Sc3ZrGe2C2 (P3m1, no. 156), Mg dopant on a Sc site (MgSc) (site 1 of 3), on 1 of 12 sublattice sites by DFT (PBEsol) → density of states within about 0.4 eV of the Fermi level 0.327 states/eV per atom
NiTa2O6 (P4_2/mnm, no. 136), Ge dopant on a Ni site (GeNi), on 1 of 4 sublattice sites by r2SCAN meta-GGA → net spin moment of the cell 6 μB, largest spin moment on one atom 1.695 μB
Sc3CoRh2Pt6 (C2/m) by DFT (PBEsol) → volume 15 Å³/atom
V2Sn (I4/mmm), (100) surface, 8.1 Å film by HSE06 hybrid DFT → theoretical band gap 0.0 eV
TiNb5Al2C4 (P3m1), Sn substituting for Nb (site 2 of 5), 1 in 20 by r2SCAN meta-GGA → lattice constant a 3.126 Å, lattice constant c 19.10 Å, mean distance from the doped site to its 3 nearest neighbours 2.546 Å, change in volume per atom 0.807 %
ScNbP(010) surface (Pnma, no. 62), 3.5 Å thick film by r2SCAN meta-GGA → density of states within about 0.2 eV of the Fermi level 0.804 states/eV per atom
ZrTa2WC4(11-20) surface (R3m, no. 160), 4.7 Å thick film by HSE03 → work function 4.0 eV
2H-NbSe2 by DFT (PBEsol) → density of states within about 0.4 eV of the Fermi level 0.726 states/eV per atom
Ir6Al2B, (111) thin film, thickness ≈ 9 Å, indices referred to the ordered cell, Cd substituted for the outermost Al by HSEsol → density of states within about 0.2 eV of the Fermi level 0.604 states/eV per atom
Sc2IrInO8 (Cmmm) by HSEsol → density of states within about 0.4 eV of the Fermi level 0.086 states/eV per atom
Pd2GeSi(100) surface (P2_1, no. 4), 14.8 Å thick film by DFT (PBEsol) → surface energy 0.8 J/m2
ScNiSi3 (Cmmm, no. 65) by DFT (PBEsol) → density of states within about 0.2 eV of the Fermi level 0.265 states/eV per atom
Cu3GaAl2Se6 (C2, no. 5), Sn dopant on an Al site (SnAl) (site 1 of 3), on 1 of 8 sublattice sites by r2SCAN meta-GGA (remark: doubtful) → net spin moment of the cell 0.333 μB, largest spin moment on one atom 0.052 μB
Ca2Cu2AsSb (P-6m2, no. 187), neutral missing Cu atom (VCu) (next to 3 Sb), 24-atom cell, μ_i = μ_i(pure element) by optB88-vdW (remark: doubtful: it includes the strain energy of another functional's geometry) → defect formation energy -0.4 eV
Ti2TaNbC2 (P3m1, no. 156) by LDA+SOC → density of states within about 0.4 eV of the Fermi level 0.753 states/eV per atom
Sc4CuC2Sb (P-6m2, no. 187), As dopant on a Sb site (AsSb), on 1 of 4 sublattice sites by DFT (PBEsol) → density of states within about 0.4 eV of the Fermi level 0.505 states/eV per atom